Calculated properties

* bare alpha-MoO3(010), ligand transfer O* + CF4 → O-CF3* + F*, which hands F to a top Mo atom (originally bonded to 6 O), 1.29 nm² cell: r²SCAN+rVV10 (remark: the slab may be too thin) r(F-Mo) at the TS, bond formed 2.07 Å, r(C-O) at the TS, bond formed 2.22 Å, carbon-fluorine distance in the transition-state geometry, for the bond that breaks 2.18 Å, lower bound on the barrier's imaginary frequency along the reaction coordinate at the transition state 320 cm-1